{"compound": "Fm-3m LiI(100)/Pbcn Rh2S3(100)", "method": "r²SCAN+rVV10 with HSE06 band edges", "valence band offset ΔE_v (positive if lower in Rh2S3) [eV]": -1.63, "conduction band offset ΔE_c (positive if lower in Rh2S3) [eV]": 2.19}
{"compound": "Fddd Sc2Te3(001) on I-42d MgSiAs2(101)", "method": "r²SCAN+rVV10 with HSE06 band edges", "valence band offset ΔE_v (positive if lower in MgSiAs2) [eV]": 0.726, "conduction band offset ΔE_c (positive if lower in MgSiAs2) [eV]": -0.702}
{"compound": "Pm-3m SrTiO3(100) on P63/mmc CuScO2(11-20)", "method": "r²SCAN+rVV10 with HSE06 band edges", "valence band offset ΔE_v (positive if lower in CuScO2) [eV]": -1.36, "conduction band offset ΔE_c (positive if lower in CuScO2) [eV]": -1.67}
{"compound": "P63/mmc MoS2(0001)/I4/mmm Ba2ZrS4(110)", "method": "r²SCAN+rVV10 with HSE06 band edges", "valence band offset ΔE_v (positive if lower in Ba2ZrS4) [eV]": 0.485, "conduction band offset ΔE_c (positive if lower in Ba2ZrS4) [eV]": 0.569}